Calculated properties

Compound; Space group; Method; Remark; E_mix (ref. Ga2CO and Al2CO, both R3m) [meV per atom]
AlGa3C2O2; Pm; revPBE+D3; doubtful: it includes the strain energy of another functional's geometry; -15.34